Computed values

When substitutional Br on the Te site in BaTe3 (barium tritelluride) (P-42_1m, No. 113) (4e site at (0.2, 0.7, 0.5), most favorable growth conditions for the defect) is calculated with r2SCAN+rVV10 with HSE06 band edges, the formation energy with the Fermi level at midgap is 0.86 eV.